Simulation summary

harmonic transition-state theory on optB88-vdW//rev-vdW-DF2 predicts that the reaction O2* → 2 O* on Rh(111) precovered with 1.9 (MeCp) per nm² (1.57 nm² cell) (remark: the same calculation in rev-vdW-DF2 missed its lab check on clean surfaces' barriers; any barrier to entering the layer is left out) has a log10 γ (reaction probability per gas-phase collision with the surface, no blocking by the layer, 300 °C) of 0.0.
harmonic transition-state theory on rev-vdW-DF2 gives the reaction (CH3)2NNH2* → CH3N(CH2)NH2* + H* on Ru(0001) precovered with 2.5 acac per nm² (1.59 nm² cell, acac: acetylacetonate) (remark: this method missed its lab check on clean surfaces' barriers; any barrier to entering the layer is left out; may be too fast, as any rise to the separated fragments isn't counted) a log10 γ (reaction probability per gas-phase collision with the surface, no blocking by the layer, 300 °C) of -0.4.
harmonic transition-state theory on r2SCAN+rVV10//rev-vdW-DF2 gives the dissociation of adsorbed MoF₅ into adsorbed MoF₄ and F on NH-precovered Mo(110) (10.7 NH per nm²) (lateral cell area: 1.12 nm²) (remark: the same calculation in rev-vdW-DF2 missed its lab check on clean surfaces' barriers; the barrier may be too high, as the path starts above the reactants' lowest state; the saddle has no imaginary mode on a rigid slab; the layer rearranges into a higher form than its reference, and a lower one may exist; may be too fast, as any rise to the separated fragments isn't counted) a log10 γ (reaction probability per gas-phase collision with the surface, no blocking by the layer, 300 °C) of 0.0.
harmonic transition-state theory on RPBE//rev-vdW-DF2 predicts that the reaction Ni(Me-amd)2* → Ni(Me-amd)* + Me-amd* on Ni/Si-terminated NiSi(111) precovered with 7.8 Ni per nm² (1.54 nm² cell, Me-amd: N,N'-dimethylacetamidinate) (remark: the saddle has no imaginary mode on a rigid slab; may be too fast, as any rise to the separated fragments isn't counted) has a log10 of the reaction probability per gas-surface collision at 300 °C of 0.0.
harmonic transition-state theory on RPBE//rev-vdW-DF2 predicts that the reaction Al(C2H5)3* → Al(C2H5)2* + C2H5* on Al/Ni-terminated NiAl(110) precovered with 2.4 acac per nm² (1.64 nm² cell, acac: acetylacetonate) (remark: may be too fast, as any rise to the separated fragments isn't counted) has a log10 γ (reaction probability per gas-phase collision with the surface, no blocking by the layer, 300 °C) of -32.0.
harmonic transition-state theory on r2SCAN+rVV10//rev-vdW-DF2 gives the cleavage of SiH₂I₂* into SiH₂I* and I* on the (100) face of Co/Si-terminated CoSi predosed with 0.6 iPr-dad per square nanometre (1.56 nm² cell, iPr-dad: 1,4-diisopropyl-1,4-diazabutadiene) (remark: the same calculation in rev-vdW-DF2 missed its lab check on clean surfaces' barriers; the slab's lower magnetic state isn't used) a log10 γ (reaction probability per gas-phase collision with the surface, no blocking by the layer, 300 °C) of 0.0.
harmonic transition-state theory on rev-vdW-DF2 gives the reaction Ir(MeCp)(cod)* → Ir(cyclo[CCH2CH2CHCHCH2CH2CH])(MeCp)* + H* on Ir(111) precovered with 3.7 NH per nm² (1.61 nm² cell, cod: 1,5-cyclooctadiene) (remark: this method missed its lab check on clean surfaces' barriers; the layer has a lower arrangement that the search missed; the search may have missed a lower arrangement of the layer; any barrier to entering the layer is left out; may be too fast, as any rise to the separated fragments isn't counted) a log10 γ (reaction probability per gas-phase collision with the surface, no blocking by the layer, 300 °C) of -4.0.
harmonic transition-state theory on rev-vdW-DF2 gives the reaction SiH3N(CH3)2* → N(CH3)2* + SiH3* on Si-terminated IrSi(011) (axes b < a < c) precovered with 7.6 Cl per nm² (lateral cell area: 1.57 nm²) (remark: this method missed its lab check on clean surfaces' barriers; the layer rearranges into a higher form than its reference, and a lower one may exist; may be too fast, as any rise to the separated fragments isn't counted) a log10 γ (reaction probability per gas-phase collision with the surface, no blocking by the layer, 300 °C) of -19.1.